DFT results

At the r2SCAN level, chromium solute at the Σ5 (210)[001] coincidence-site-lattice symmetric tilt boundary in bcc molybdenum (0.89 nm² per solute atom) (remark: not checked against measurements; the fracture surfaces are metastable) shows a solute energy at the most stable free-surface site on either side of the fracture, relative to substitutional solution in bulk Mo (negative = segregates) of -1.04 eV.